Simulation summary

Within r2SCAN-D4//ωB97X-D3(BJ), the EI fragmentation of gaseous Fe(O₂CH) to Fe⁺ (Fe(O₂CH) + e⁻ → Fe⁺ + O₂CH + 2e⁻) (remark: not checked against measurements; a ground state's spin is unsure) is found to have a thermodynamic threshold energy at 0 K of 11.56 eV.
A Zn atom (neighbours O at 1.97, 1.98, 2.11, 2.12 and 2.20 Å; nearest metal Zn at 2.83 Å) in amorphous InGaZnO₄ (defect-free quenched configuration #7) was studied in r²SCAN (remark: not checked against measurements; a learned potential made the glass), where its ΔE_B(Zn 1s, initial state) with respect to the pristine-film Zn average equals -0.31 eV.